Simulation summary

Task: estimate the PBEsol ΔSCF on r²SCAN geometries result for an O atom (bonded to 2 Zr at 2.10 to 2.33 Å and 2 Hf at 2.15 to 2.20 Å; 4.1 Å into the orthorhombic Hf0.5Zr0.5O2 from the electrode's outer plane that the polarization points towards) in a stack of W(001)/orthorhombic Hf0.5Zr0.5O2/W(001) stack with 6.0 extra O atoms per nm² (remark: atoms' shifts narrowly missed their lab check; one small model of the interface; the stack has a lower, rebuilt form; the oxide's binding energies are probably too high).
Answer: O 1s BE (vs. E_F, calibrated to one measured line) 531.14 eV

Q: What does HSE06 ΔSCF on r²SCAN+rVV10 geometries give for a surface O atom (bonded to 3 Al, and to Ga of the adsorbate; 0.1 Å above the adsorbate-free surface's top heavy atom; one of 2 alike) beside reacted GaEt3 (split into C4H10Ga (on Al and O) and C2H5 (on Al)) on clean α-Al2O3(0001) (areal coverage of 0.73 per square nanometer) (remark: its lab check passed, but had no case like this; other products may be lower)?
A: The O 1s core-electron binding energy (CEBE) from the adsorbate-free substrate's vacuum level on a scale anchored to one measured line is 536.00 eV and the ΔBE(O 1s) vs. the substrate peak is 0.76 eV.

Task: estimate the HSE06 ΔSCF on r²SCAN+rVV10 geometries result for an O atom (bonded to Mo) of intact adsorbed MoOCl4 on amorphous SiO2 bearing 4.1 OH groups per square nanometer (areal coverage of 0.69 per square nanometer) (remark: its lab check passed, but had no case like this; one small patch, and a learned potential made the glass; the surface is metastable, as it has a lower form).
Answer: O 1s core-electron binding energy (CEBE) from the adsorbate-free substrate's vacuum level on a scale anchored to one measured line 538.14 eV and ΔBE(O 1s) vs. the substrate peak -0.03 eV

Task: estimate the PBEsol ΔSCF on r²SCAN+rVV10 geometries result for a surface O atom (bonded to 2 H and Hf; donating an H bond to O; level with the adsorbate-free surface's top heavy atom) beside reacted HfCl4 (split into Cl3Hf (on Hf and O) and Cl (on Hf)) on hydroxylated m-HfO2(-111) with terminal and bridging OH coverages of 2.3 and 2.3 nm⁻² (areal coverage of 0.76 per square nanometer) (remark: its lab check passed, but had no case like this; other products may be lower).
Answer: O 1s core-electron binding energy (CEBE) from the adsorbate-free substrate's vacuum level on a scale anchored to one measured line 538.62 eV and ΔBE(O 1s) vs. the substrate peak 3.27 eV

Task: estimate the PBEsol ΔSCF on r²SCAN geometries result for an O atom (bonded to 3 Hf at 2.08 to 2.12 Å; 3.1 Å from the defect's centre; 4.3 Å into the monoclinic HfO2(010) from the electrode's outer plane) at N on O's site (4.3 Å into the monoclinic HfO2(010) from the electrode's outer plane) in a stack of TiN(001)/HfO2(010)/TiN(001) heterostructure with HfO2 in the monoclinic phase (remark: atoms' shifts narrowly missed their lab check; one small model of the interface; the stack has a lower, rebuilt form; includes a wider rearrangement of the stack; the oxide's binding energies are probably too high).
Answer: O 1s BE (vs. E_F, calibrated to one measured line) 531.65 eV

Task: estimate the r²SCAN ΔSCF on r²SCAN+rVV10 geometries result for an O atom (in C5O5W; bonded to C; O-C 1.15 Å; one of 3 alike) of reacted W(CO)6 (split into C5O5W (on Mo and O) and CO (on Mo)) on Mo(110) with half a monolayer of O adsorbed at three-fold hollows in a (2×1) pattern (areal coverage of 0.89 per square nanometer) (remark: its lab check passed, but had no case like this; other products may be lower).
Answer: O 1s BE (vs. E_F, one-point calibration to experiment) 532.52 eV

Task: estimate the r²SCAN ΔSCF on r²SCAN+rVV10 geometries result for an O atom (in C5O5W; bonded to C; one of 3 alike) of reacted W(CO)6 (split into C5O5W (on Ru) and CO (on Ru)) on Ru(0001), with a quarter layer of O in hcp hollows (2×2) (coverage 0.99 per nm²) (remark: its lab check passed, but had no case like this; other products may be lower).
Answer: O 1s BE (vs. E_F, one-point calibration to experiment) 532.39 eV

Task: estimate the RPBE ΔSCF on r²SCAN+rVV10 geometries result for an O atom (bonded to 3 W of the surface) of the adsorbed product of the step MoO2Cl2 → MoOCl2* + O* on pristine tungsten (110) substrate (areal coverage of 0.88 per square nanometer) (remark: its lab check passed, but had no case like this; the product may have lower forms).
Answer: O 1s BE (vs. E_F, one-point calibration to experiment) 530.56 eV

Task: estimate the HSE06 ΔSCF on r²SCAN+rVV10 geometries result for an O atom (in CHO2; bonded to C, and to In of the surface) of reacted HCOOH (split into CHO2 (on In and Zn) and H (on O)) on InGaZnO4 (amorphous, bare surface) (areal coverage of 0.86 per square nanometer) (remark: its lab check passed, but had no case like this; one small patch, and a learned potential made the glass; other products may be lower).
Answer: O 1s core-electron binding energy (CEBE) from the adsorbate-free substrate's vacuum level on a scale anchored to one measured line 538.24 eV and ΔBE(O 1s) vs. the substrate peak 2.20 eV

Task: estimate the RPBE ΔSCF on r²SCAN+rVV10 geometries result for an O atom (bonded to C, and to Si of the surface) of intact adsorbed EtCOOH on adsorbate-free CoSi2(111) cut to expose an intact Si-Co-Si sandwich layer (areal coverage of 0.91 per square nanometer) (remark: its lab check passed, but had no case like this; at best metastable, as a reacted form is lower).
Answer: O 1s BE (vs. E_F, one-point calibration to experiment) 532.99 eV

Task: estimate the r²SCAN ΔSCF on r²SCAN+rVV10 geometries result for an O atom (in C2H5O2; bonded to C, and to Si of the surface) of reacted acetic acid (turned into C2H5O2 (with H from the slab, on Si)) on H/Si0.5Ge0.5(100)-(2×1) with two H per dimer, one on each atom (areal coverage of 0.82 per square nanometer) (remark: one random arrangement of the alloy; other products may be lower).
Answer: O 1s core-electron binding energy (CEBE) from the adsorbate-free substrate's vacuum level on a scale anchored to one measured line 536.41 eV